Formula	System	Functional	Remark	Result
amorphous In-Ga oxide (In:Ga = 2:1)	O atom (neighbours In at 2.06 Å (which has 5 O), In at 2.15 Å (6 O), In at 2.20 Å (6 O), In at 2.36 Å (6 O)), defect-free, quenched sample 3, 1 eV broadening, energy scale calibrated to ZnO's measured peak	r²SCAN with a full core hole	such values missed their lab check; a learned potential made the glass	O K-edge absorption threshold (taken at a cross-section of 0.25 Mb) 531.34 eV; O K-edge XAS centroid (528–548 eV) 538.20 eV; oxygen K-edge absorption peak energy (1st of 3 peaks) 533.1 eV; energy of the 2nd of 3 peaks in the O K-edge XANES 535.5 eV; energy of the 3rd of 3 absorption maxima at the oxygen K edge 539.0 eV
amorphous InGaZnO4 quenched at 270 K/ps	O atom (of a hydroxyl; neighbours In at 2.10 Å (which has 5 O), Zn at 2.14 Å (4 O), Zn at 2.23 Å (4 O); H at 0.975 Å; 0.97 Å from the defect) at interstitial H (charge +1; as a hydroxyl; nearest metals Zn at 2.3 Å, Zn at 2.6 Å, In at 2.7 Å, Ga at 2.7 Å and Zn at 2.7 Å), spectrum broadened by 1 eV, photon energies calibrated using the experimental ZnO peak	r²SCAN with half a core hole	such values missed their lab check; a learned potential made the glass	O K-edge absorption threshold (taken at a cross-section of 0.25 Mb) 533.07 eV; O K-edge XAS centroid (528–548 eV) 539.79 eV; oxygen K-edge absorption peak energy (1st of 3 peaks) 536.5 eV; energy of the 2nd of 3 peaks in the O K-edge XANES 539.0 eV; energy of the 3rd of 3 absorption maxima at the oxygen K edge 540.8 eV
indium gallium oxide (amorphous, 1 In per 5 Ga)	O atom (neighbours Ga at 1.79 Å (which has 4 O), Ga at 1.82 Å (4 O); 3.7 Å from the defect) at an O vacancy (charge +2; the missing O was bonded to 4 Ga; nearest metals Ga at 2.2 Å, Ga at 2.2 Å, Ga at 2.5 Å, Ga at 2.7 Å and Ga at 3.5 Å), spectrum broadened by 1 eV, photon energies calibrated using the experimental ZnO peak	r²SCAN with a full core hole	such values missed their lab check; a learned potential made the glass	O K-edge absorption threshold (taken at a cross-section of 0.25 Mb) 531.67 eV; O K-edge XAS centroid (528–548 eV) 538.37 eV; oxygen K-edge absorption peak energy (1st of 4 peaks) 534.9 eV; energy of the 2nd of 4 peaks in the O K-edge XANES 538.8 eV; energy of the 3rd of 4 absorption maxima at the oxygen K edge 543.1 eV; energy position of peak 4 of 4 in the O K-edge X-ray absorption near-edge structure 546.6 eV
indium zinc oxide (amorphous, 1 In per 2 Zn)	O atom (neighbours Zn at 2.02 Å (which has 4 O), In at 2.14 Å (6 O), In at 2.18 Å (6 O)), non-defective cell, melt-quench realization 5, spectrum broadened by 1 eV, photon energies calibrated using the experimental ZnO peak	r²SCAN with half a core hole	such values missed their lab check; a learned potential made the glass	O K-edge absorption threshold (taken at a cross-section of 0.25 Mb) 530.75 eV; O K-edge XAS centroid (528–548 eV) 538.20 eV; oxygen K-edge absorption peak energy (1st of 4 peaks) 533.2 eV; energy of the 2nd of 4 peaks in the O K-edge XANES 538.5 eV; energy of the 3rd of 4 absorption maxima at the oxygen K edge 541.6 eV; energy position of peak 4 of 4 in the O K-edge X-ray absorption near-edge structure 546.5 eV